DFT results

[DFT (r2SCAN)] Be7 F1 Nb1 O9 (space group P21, monoclinic), spin-restricted: density = 3.65 g/cm³, cohesive energy = 6.29 eV/atom
[DFT (r2SCAN)] F1 Na3 Te1 (space group P63/mmc, hexagonal): density = 3.44 g/cm³, energy above competing phases = 17 meV/atom, cohesive energy = 3.12 eV/atom
[G0W0 from r2SCAN] Li3 Nb1 S4 (space group P-43m, cubic): least direct gap by G0W0 from r2SCAN = 5.35 eV, excess of the least direct gap over the band gap by G0W0 from r2SCAN = 0.28 eV
[r2SCAN, from the optical spectrum] Mg1 Pt2 Y1 (space group Fm-3m, cubic): plasma energy of the free electrons = 6.94 eV